First-principles data

formula & case & theory & remark & energy of the proposed path's top relative to the gas-phase reactant [eV] \\
\hline
SiH3OH* → SiH2OH* + H* on Ru(0001) & - & r²SCAN+rVV10//rev-vdW-DF2 & the same calculation in rev-vdW-DF2 missed its lab check; it probably has a faster way to split; no saddle was found on the path; a reactant or product has no intact minimum & -3.18 \\
loss of one F atom from adsorbed MoF6 to the Mo(110) surface, leaving MoF5* and F*, at a fluorine precoverage of 7.1 atoms per nm² & slab cell with a surface area of 1.12 nm² & rev-vdW-DF2 & this method missed its lab check on clean surfaces' barriers; the layer rearranges into a higher form than its reference, and a lower one may exist; no saddle, as the path falls straight to the products; further bonds break past the saddle; the top lies below the separated reactants or products & -1.91 \\